{"formula": "Mn substituting for Al at the Σ5 (310)[001] symmetric tilt grain boundary in L12 Al3Sc", "case": "1.89 solute atoms per nm²", "xc": "PBEsol + Landauer transport", "remark": "the same calculation in r2SCAN missed its lab check on pure metals' clean boundaries; the functionals differ widely on the added resistance; what a magnetic solute adds depends strongly on the functional; may not be converged", "specific resistance of one spin channel alone (spin up) [fΩ m²]": 3.66, "specific resistance of one spin channel alone (spin down) [fΩ m²]": 3.79}
{"formula": "amorphous InGaZnO_x (In/Ga/Zn molar ratio 5/1/3)", "case": "Zn atom (bonded to 4 O; 3.87 Å from the defect) at an O vacancy holding two H (charge +2; as one H on metal and a hydroxyl; the missing O was bonded to 2 In and 1 Zn; nearest metals In at 2.0 Å, In at 2.1 Å, Zn at 2.3 Å, In at 3.2 Å and Zn at 3.3 Å)", "xc": "LAK on r2SCAN geometries", "remark": "such values missed their lab check; a learned potential made the glass", "quadrupole coupling C_Q of ⁶⁷Zn [MHz]": -30.5}